Simulation summary

Q: What does transition-state theory on HSE06-D3(BJ)//r2SCAN+rVV10 with a CCSD(T) cluster correction give for the reaction O-SiH2(SiH3)* + H2O → O-SiH2(OH)* + SiH4 (co-reactant's ligand exchange; following O-H* + Si3H8 → O-SiH2(SiH3)* + SiH4; the grafted Si is bonded to one O of the surface) on hydroxylated α-cristobalite SiO$_{2}$(101) (single silanols, 4.9 OH/nm²) (in-plane supercell area of 1.63 nm²) (remark: r2SCAN+rVV10 missed its lab check on barriers)?
A: The log10 of the number of barrier crossings per second per free site from the gas at 1 Torr and 100 °C is -13.0, the log10 of the number of barrier crossings per second per free site from the gas at 1 Torr and 200 °C is -10.1, the log10 of the number of barrier crossings per second per free site from the gas at 1 Torr and 300 °C is -8.1, the log10 of the number of barrier crossings per second per free site from the gas at 1 Torr and 400 °C is -6.8, the log10(k/s⁻¹) from the adsorbed state at 100 °C is -10.9 and the log10(k/s⁻¹) from the adsorbed state at 200 °C is -6.2.